[LDA] CdAlS2Cl [P2/m], at p = 1.5 GPa: electron effective mass = 0.25 m_0
[optB88-vdW] MgCd2ZnS4 [Cm]: electron effective mass = 0.17 m_0
[r2SCAN] Pb2SiSe4 [P21/c], -0.75% equibiaxial strain in (001): electron effective mass = 0.52 m_0
[PBE+D3(BJ)] InTe [P-6m2] (remark: doubtful: the gap is so narrow that the bands may be inverted): electron effective mass = 0.05 m_0; vs expt.: InTe (tetragonal, I4/mcm): electron mass = 0.09 m_e